First-principles data

At the PBE0-D3(BJ) level, gaseous PCl2(OEt) shows a P-Cl bond length (central atom to ligand) of 2.080 Å, a P-O bond length (central atom to ligand) of 1.588 Å, a partial charge on the central P from IAO population analysis of 0.93 e and a Bader charge of the central P atom of 1.88 e.
According to HSE06 at r2SCAN's lattice, a B substitutional on Ga in wurtzite GaN in P63mc, no. 186 (charge 0, C3v symmetry, local vibrational mode: the 2nd highest of 4, degenerate) (remark: may lie within the host's longitudinal optical band) has an ω_harm of 771 cm^-1.